- amorphous InGaZnO4 (cooled at 270 K/ps), In atom (bonded to 6 O; 3.21 Å from the defect) at an O vacancy holding two H (charge +2; as one H on metal and a hydroxyl; the missing O was bonded to 1 In, 1 Ga and 2 Zn; nearest metals Ga at 1.8 Å, In at 2.1 Å, Zn at 2.4 Å, Zn at 2.5 Å and In at 3.5 Å): r2SCAN (remark: such values missed their lab check, which had only other elements; a learned potential made the glass) ¹¹⁵In quadrupolar coupling constant C_Q -196 MHz, quadrupolar asymmetry parameter η$_{Q}$ 0.82